Computed values

amorphous mixed oxide of indium, gallium and zinc in the atomic proportions 1:3:6, Zn atom (bonded to 4 O; 3.68 Å from the defect) at interstitial H (charge -1; as H on metal; nearest metals Zn at 1.6 Å, Zn at 1.7 Å, Zn at 2.7 Å, Zn at 3.0 Å and Zn at 3.0 Å) by HSE06 on r2SCAN geometries (remark: such values missed their lab check; a learned potential made the glass; usually not the lowest form at this charge) => ⁶⁷Zn C_Q 21.6 MHz
glassy InGaZnO<sub>4</sub>, Zn atom (bonded to 5 O; 3.94 Å from the defect) at interstitial H (charge -1; as a hydroxyl; nearest metals Ga at 2.5 Å, Zn at 2.7 Å, In at 3.0 Å, In at 3.2 Å and Zn at 3.6 Å) by DFT (r2SCAN) (remark: such values missed their lab check; a learned potential made the glass; metals trap two of the electrons, and in HSE06 such forms are almost never as stable as charge +1; includes a lasting rearrangement of the glass) => ⁶⁷Zn C_Q 22.4 MHz, quadrupolar asymmetry parameter η<sub>Q</sub> 0.73
amorphous oxide of In and Zn in the atomic ratio 1:3, Zn atom (bonded to 4 O at 1.93 to 1.98 Å), quenched sample no. 4, free of defects by DFT (r2SCAN) (remark: such values missed their lab check; a learned potential made the glass) => ⁶⁷Zn C_Q 17.1 MHz, quadrupolar asymmetry parameter η<sub>Q</sub> 0.74
amorphous In-Ga-Zn oxide (In:Ga:Zn = 1:1:2), Zn atom (bonded to 4 O at 1.92 to 2.09 Å), defect-free, quenched sample 3 by r2SCAN with semicore states (remark: such values missed their lab check; a learned potential made the glass) => ⁶⁷Zn C_Q 28.3 MHz
amorphous In-Ga-Zn oxide (In:Ga:Zn = 1:1:4), Zn atom (bonded to 4 O at 1.94 to 2.07 Å), defect-free, quenched sample 3 by DFT (r2SCAN) (remark: such values missed their lab check; a learned potential made the glass) => ⁶⁷Zn C_Q -18.6 MHz, quadrupolar asymmetry parameter η<sub>Q</sub> 0.81
amorphous mixed oxide of indium, gallium and zinc in the atomic proportions 3:1:2, Zn atom (bonded to 4 O; 3.58 Å from the defect) at interstitial H (charge +1; as a hydroxyl; nearest metals Zn at 2.3 Å, Zn at 2.4 Å, In at 2.6 Å, In at 2.6 Å and In at 2.8 Å) by LAK on r2SCAN geometries (remark: such values missed their lab check; a learned potential made the glass) => ⁶⁷Zn C_Q -14.6 MHz